Calculated properties

PBEsol predicts that Zn2InNO2 in Cmc21 has a polycrystalline shear modulus in the Voigt-Reuss-Hill approximation of 42.63 GPa, a VRH Young's modulus of 115.8 GPa, a Hill-averaged Poisson ratio of 0.358, a vL (polycrystal) of 5.571 km s⁻¹ and a vt (polycrystal) of 2.619 km s⁻¹.